DFT results

Calculations on monoclinic HfTiRu2O8 [P2/m] with PBEsol yield a ρ_calc of 7.043 g/cm3, an average nearest-neighbor distance of 1.975 Å, an a-axis length of 4.608 Å, a cell length b of 3.090 Å, a lattice constant c of 9.214 Å and an angle between the a and c axes of the conventional cell of 90.08 degrees.

With r²SCAN+rVV10, we obtain for hexagonal LaTeCl [P6_3mc] a volume of 33.5 Å3/atom.

With r²SCAN, we obtain for monoclinic OsFe3B4 [Pm] a density of states N(E) averaged over approximately E_F ± 0.2 eV of 0.526 states/eV per atom, a spin polarization near E_F of -57.18 % and a largest single-site spin moment (m_max) of 2.284 μ_B.

Calculations on tetragonal ScGa2AlN4 [P-42m] with PET-OMat-S (machine-learned potential) yield an elastic constant C44 of 100.9 GPa.